Simulation summary

compound; system; method; remark; log10 of the reaction probability per collision (250 °C)
bare TiN(100); "reaction [C2H3O2]* + Mo(C6H6)2 → [C2H3O2]Mo(C6H6)* + C6H6 at a full inhibitor layer of acetic acid (bound by AcOH → C2H3O2* + ½ H2; 5.6 per nm²), less one molecule per cell,, 1.78 nm² cell, gas at 10 Pa"; transition-state theory on rev-vdW-DF2//r2SCAN+rVV10; "not checked against measurements; a structure isn't fully relaxed; from a constrained structure, not a true saddle; with estimated vibrations"; -30.6